r²SCAN run on RbCsAt2O6 in Pm finished: Cs 5p PDOS per atom integrated over occupied states = 6.0, occupied Cs 5p band center relative to the valence band maximum = -6.44 eV, Rb 4p PDOS per atom integrated over occupied states = 6.0, occupied Rb 4p band center relative to the valence band maximum = -9.15 eV, At 6p PDOS per atom integrated over occupied states = 2.0, occupied At 6p band center relative to the valence band maximum = -4.92 eV
r²SCAN run on Ca2Cu4ZnGa3 in P-4m2 finished: Cu 3d PDOS per atom integrated over occupied states = 9.7, band center ε_3d − EF of occupied Cu states = -3.31 eV, Zn 3d PDOS per atom integrated over occupied states = 10, band center ε_3d − EF of occupied Zn states = -7.44 eV, Ga 4s PDOS per atom integrated over occupied states = 1.5, band center ε_4s − EF of occupied Ga states = -6.40 eV
r²SCAN run on Pd6SiAs2 in P-62m finished: As 4p PDOS per atom integrated over occupied states = 3.5, band center ε_4p − EF of occupied As states = -4.74 eV
r²SCAN run on La2SrTeO7 in P2_1/c finished: Te 5p PDOS per atom integrated over occupied states = 1.2, occupied Te 5p band center relative to the valence band maximum = -4.85 eV, O 2p PDOS per atom integrated over occupied states = 4.9, occupied O 2p band center relative to the valence band maximum = -1.75 eV
r2SCAN+rVV10 run on americium(II) iodide in P2_1/c finished: Am 6d PDOS per atom integrated over occupied states = 1.5, Am 5f PDOS per atom integrated over occupied states = 7.0, occupied Am 5f band center relative to the valence band maximum = -0.22 eV, I 5p PDOS per atom integrated over occupied states = 5.2, occupied I 5p band center relative to the valence band maximum = -3.76 eV
r²SCAN run on Sc3CoGe2 (scandium cobalt germanide) in Pnma finished: Ge 4p PDOS per atom integrated over occupied states = 3.4, band center ε_4p − EF of occupied Ge states = -2.65 eV
r²SCAN run on Pd13In2 in P-1 finished: Pd 4d PDOS per atom integrated over occupied states = 9.3, band center ε_4d − EF of occupied Pd states = -2.41 eV, In 5s PDOS per atom integrated over occupied states = 1.0, band center ε_5s − EF of occupied In states = -6.46 eV, In 5p PDOS per atom integrated over occupied states = 1.9, band center ε_5p − EF of occupied In states = -3.67 eV
r²SCAN run on Sc2HfZrN4 in P2/m finished: N 2p PDOS per atom integrated over occupied states = 4.2, band center ε_2p − EF of occupied N states = -4.87 eV
r²SCAN run on LaPd2F11 (lanthanum palladium fluoride) in I4/mcm finished: La 5d PDOS per atom integrated over occupied states = 0.8, occupied La 5d band center relative to the valence band maximum = -3.72 eV, La 4f PDOS per atom integrated over occupied states = 0.2, occupied La 4f band center relative to the valence band maximum = -2.95 eV, Pd 4d PDOS per atom integrated over occupied states = 7.5, occupied Pd 4d band center relative to the valence band maximum = -3.56 eV
r²SCAN run on KAcPdO3 in C2/m finished: Ac 5f PDOS per atom integrated over occupied states = 0.4, occupied Ac 5f band center relative to the valence band maximum = -2.48 eV, O 2p PDOS per atom integrated over occupied states = 4.8, occupied O 2p band center relative to the valence band maximum = -2.75 eV
r²SCAN run on Ni4AuZn5 intermetallic in P4/mmm finished: Ni 3d PDOS per atom integrated over occupied states = 9.1, band center ε_3d − EF of occupied Ni states = -1.86 eV, Au 5d PDOS per atom integrated over occupied states = 9.8, band center ε_5d − EF of occupied Au states = -5.28 eV, Zn 3d PDOS per atom integrated over occupied states = 10, band center ε_3d − EF of occupied Zn states = -7.55 eV
r²SCAN run on AgGa6Al2 intermetallic in P-6m2 finished: Al 3p PDOS per atom integrated over occupied states = 1.9, band center ε_3p − EF of occupied Al states = -4.68 eV
r2SCAN+rVV10 run on C7H9BrCuN in C2/c finished: N 2p PDOS per atom integrated over occupied states = 3.4, occupied N 2p band center relative to the valence band maximum = -6.03 eV, H 1s PDOS per atom integrated over occupied states = 0.6, occupied H 1s band center relative to the valence band maximum = -6.63 eV, Cu 3d PDOS per atom integrated over occupied states = 9.8, occupied Cu 3d band center relative to the valence band maximum = -1.05 eV
r2SCAN+rVV10 run on CoC4N2H4Cl2 in Cmmm finished: Co 3d PDOS per atom integrated over occupied states = 7.3, occupied Co 3d band center relative to the valence band maximum = -2.00 eV, C 2p PDOS per atom integrated over occupied states = 2.4, occupied C 2p band center relative to the valence band maximum = -5.68 eV, N 2p PDOS per atom integrated over occupied states = 3.2, occupied N 2p band center relative to the valence band maximum = -5.17 eV
r²SCAN run on SnCdGeO5 in C2/c finished: Ge 4s PDOS per atom integrated over occupied states = 0.5, occupied Ge 4s band center relative to the valence band maximum = -6.98 eV, Ge 4p PDOS per atom integrated over occupied states = 1.0, occupied Ge 4p band center relative to the valence band maximum = -3.84 eV, O 2p PDOS per atom integrated over occupied states = 5.1, occupied O 2p band center relative to the valence band maximum = -2.19 eV
r²SCAN run on Y2Rh5SnB2 (yttrium rhodium tin boride) in P4/mbm finished: Y 4d PDOS per atom integrated over occupied states = 2.0, band center ε_4d − EF of occupied Y states = -3.30 eV, Rh 4d PDOS per atom integrated over occupied states = 8.3, band center ε_4d − EF of occupied Rh states = -3.06 eV, Sn 5s PDOS per atom integrated over occupied states = 1.3, band center ε_5s − EF of occupied Sn states = -8.54 eV